1. AgAl7 in #2: HISS density of states within about 0.2 eV of the Fermi energy 0.323 states/eV per atom
2. Ta2MoN3 in #155, under uniaxial strain of +1% in the [0001] direction: DFT-HSE06 density of states within about 0.2 eV of the Fermi energy 0.326 states/eV per atom, energy relative to the unstrained structure 2.443 meV atom⁻¹, applied uniaxial stress (σ > 0 for tension) 7.200 GPa
3. TiTa2Nb3 in P4/mmm, -3% uniaxial strain along [110]: DFT-r2SCAN density of states within about 0.2 eV of the Fermi energy 1.602 states/eV per atom, energy relative to the unstrained structure 4.411 meV atom⁻¹, applied uniaxial stress (σ > 0 for tension) -2.624 GPa
4. A15 Nb3Sn in Pm-3n, +2% uniaxial strain along [111]: DFT-HSE06 density of states within about 0.2 eV of the Fermi energy 1.057 states/eV per atom, energy relative to the unstrained structure -3.326 meV atom⁻¹, applied uniaxial stress (σ > 0 for tension) 0.587 GPa
5. PtAu2Zn in #99, in the NiAu2Zn lattice: DFT-r2SCAN density of states within about 0.2 eV of the Fermi energy 0.248 states/eV per atom, intraband plasma frequency ωp (isotropic average) 7.342 eV, unscreened plasma energy in the basal plane 6.919 eV, c-axis Drude plasma frequency 8.122 eV, orientation-averaged ρλ product 10.73 10⁻¹⁶ Ω m², ρλ perpendicular to the c-axis 11.54 10⁻¹⁶ Ω m²
6. Sc4NbTe4 in #12: DFT-r2SCAN density of states within about 0.2 eV of the Fermi energy 0.647 states/eV per atom
7. AgZnGa6 in P4/mmm: WC density of states within about 0.2 eV of the Fermi energy 0.334 states/eV per atom
8. LuTaAs2 in #194: mBEEF density of states within about 0.2 eV of the Fermi energy 0.069 states/eV per atom
9. delafossite PdCoO2: OFR2 density of states within about 0.2 eV of the Fermi energy 0.146 states/eV per atom
10. fluorite-type platinum dialuminide in #225: GW (G₀W₀@PBEsol) density of states within about 0.2 eV of the Fermi energy 0.389 states/eV per atom, mean carrier speed at the Fermi energy 10.07 10⁵ m/s
11. Mo2Al3 in #43: SOGGA density of states within about 0.2 eV of the Fermi energy 0.682 states/eV per atom
12. MgPt2Al in #123: DFT-r2SCAN density of states within about 0.2 eV of the Fermi energy 0.263 states/eV per atom, mean carrier speed at the Fermi energy 7.574 10⁵ m/s, intraband plasma frequency ωp (isotropic average) 6.504 eV, unscreened plasma energy in the basal plane 6.093 eV, c-axis Drude plasma frequency 7.257 eV, orientation-averaged ρλ product 13.38 10⁻¹⁶ Ω m²